DFT results

We ran HSE on VO2F (Cc) and found that its theoretical band-gap energy is 3.31 eV.
When SrCaSn (F-43m) (temperature: 300, doping: 20) is calculated with r²SCAN, the n-type Fermi surface complexity factor N_v*K* at 10²⁰ cm⁻³ and 300 K is 2.6, the n-type power factor anisotropy at room temperature (best-axis peak over worst-axis value at the same doping) is 1.0, the complexity factor (p-type, 10²⁰ carriers/cm³, 300 K) is 5.2 and the p-type PF_best/PF_worst at room temperature and the optimal doping for the best axis is 1.0.
When TlTe2 (Pmmm, No. 47) is calculated with r²SCAN+rVV10, the ΔH_f is -0.15 eV per atom.
We ran derived from G0W0 with the Bethe-Salpeter equation (from r²SCAN) on CsRbS (F-43m) and found that its theoretical absolute offset of the optical energy gap from 3.1 eV is 0.12 eV.